Crystal & Symmetry & Method & Result \\
\hline
LaCoAs & I41md & DFT (PBEsol) & C13 89.50 GPa; C33 180.2 GPa; C44 36.24 GPa; highest spin moment of any atom 0.146 Bohr magnetons; Poisson's ratio (Voigt–Reuss–Hill average) 0.339; longitudinal wave speed c_L in a polycrystal 4.659 km s⁻¹ \\
KMg4Sb3 & P4/mmm & DFT (PBEsol) & C13 9.78 GPa; C33 35.91 GPa; C44 0.47 GPa; Poisson's ratio (Voigt–Reuss–Hill average) 0.372 \\
CaAgSbO4 & I-4 & DFT (r2SCAN) & C13 39.65 GPa; C33 30.44 GPa; C44 4.06 GPa; Poisson's ratio (Voigt–Reuss–Hill average) 0.447; longitudinal wave speed c_L in a polycrystal 3.093 km s⁻¹; transverse sound velocity v_t of the polycrystalline aggregate 0.957 km s⁻¹ \\
ZrCuAl2 & P4/mmm & hybrid DFT (HSE06) & C13 71.61 GPa; C33 193.2 GPa; C44 93.96 GPa; Poisson's ratio (Voigt–Reuss–Hill average) 0.225; longitudinal wave speed c_L in a polycrystal 6.383 km s⁻¹; transverse sound velocity v_t of the polycrystalline aggregate 3.801 km s⁻¹ \\
Cs2SnHgCl6 & R-3 & DFT (r2SCAN) & C13 23.88 GPa; C33 38.24 GPa; C44 10.94 GPa; Poisson's ratio (Voigt–Reuss–Hill average) 0.361; longitudinal wave speed c_L in a polycrystal 3.172 km s⁻¹; transverse sound velocity v_t of the polycrystalline aggregate 1.478 km s⁻¹ \\
MgNi2Al & P4/mmm & DFT (PBEsol) & C13 110.7 GPa; C33 134.6 GPa; C44 99.22 GPa; Drude ħω_p (rms average over x, y and z) 6.304 eV; ab-plane unscreened plasma frequency 6.148 eV; Drude plasma energy ħω_p along the c axis 6.605 eV \\
NiPtAs2 & P-3m1 & DFT (PBEsol) & C13 120.8 GPa; C33 273.2 GPa; C44 35.32 GPa; Poisson's ratio (Voigt–Reuss–Hill average) 0.387; longitudinal wave speed c_L in a polycrystal 4.391 km s⁻¹; transverse sound velocity v_t of the polycrystalline aggregate 1.887 km s⁻¹ \\
ordered Hf0.5Ti0.5SnC2 & P3m1 & hybrid DFT (HSE06) & C13 84.81 GPa; C33 279.2 GPa; C44 44.93 GPa; Poisson's ratio (Voigt–Reuss–Hill average) 0.313; longitudinal wave speed c_L in a polycrystal 5.877 km s⁻¹; transverse sound velocity v_t of the polycrystalline aggregate 3.067 km s⁻¹ \\
MgYPt2 & P4/mmm & hybrid DFT (HSE06) & C13 85.90 GPa; C33 205.3 GPa; C44 42.50 GPa; Poisson's ratio (Voigt–Reuss–Hill average) 0.334; longitudinal wave speed c_L in a polycrystal 4.011 km s⁻¹; transverse sound velocity v_t of the polycrystalline aggregate 2.004 km s⁻¹ \\
ordered Sc0.2In0.6Ga0.2N & R3m & HISS & C13 96.59 GPa; C33 315.0 GPa; C44 52.93 GPa; Poisson's ratio (Voigt–Reuss–Hill average) 0.324; longitudinal wave speed c_L in a polycrystal 6.402 km s⁻¹; transverse sound velocity v_t of the polycrystalline aggregate 3.270 km s⁻¹ \\
ordered Rb0.5K0.5ZnAs & P-3m1 & DFT (PBEsol) & C13 9.29 GPa; C33 44.92 GPa; C44 15.00 GPa; Poisson's ratio (Voigt–Reuss–Hill average) 0.218; longitudinal wave speed c_L in a polycrystal 4.004 km s⁻¹; transverse sound velocity v_t of the polycrystalline aggregate 2.403 km s⁻¹ \\
Fe2Ni3Cu & P4/mmm & DFT (r2SCAN) & C13 163.5 GPa; C33 268.0 GPa; C44 118.1 GPa; highest spin moment of any atom 2.976 Bohr magnetons; Poisson's ratio (Voigt–Reuss–Hill average) 0.323; longitudinal wave speed c_L in a polycrystal 5.809 km s⁻¹ \\
Na2RbPS4 & I-42m & SG4 & C13 13.89 GPa; C33 28.06 GPa; C44 9.02 GPa; Poisson's ratio (Voigt–Reuss–Hill average) 0.315; longitudinal wave speed c_L in a polycrystal 3.892 km s⁻¹; transverse sound velocity v_t of the polycrystalline aggregate 2.022 km s⁻¹ \\
MgLi2SiSe4 & I-42m & DFT (PBEsol) & C13 29.06 GPa; C33 44.05 GPa; C44 16.68 GPa; Poisson's ratio (Voigt–Reuss–Hill average) 0.330; longitudinal wave speed c_L in a polycrystal 4.070 km s⁻¹; transverse sound velocity v_t of the polycrystalline aggregate 2.052 km s⁻¹ \\
ordered Cd0.75Hg0.25S0.5Se0.5 & R3m & HISS & C13 41.28 GPa; C33 96.23 GPa; C44 16.03 GPa; Poisson's ratio (Voigt–Reuss–Hill average) 0.358; longitudinal wave speed c_L in a polycrystal 3.787 km s⁻¹; transverse sound velocity v_t of the polycrystalline aggregate 1.780 km s⁻¹ \\
Sc2CuSn & P4/mmm & DFT (PBEsol) & C13 77.44 GPa; C33 108.3 GPa; C44 50.62 GPa; Drude ħω_p (rms average over x, y and z) 3.285 eV; ab-plane unscreened plasma frequency 3.721 eV; Drude plasma energy ħω_p along the c axis 2.163 eV \\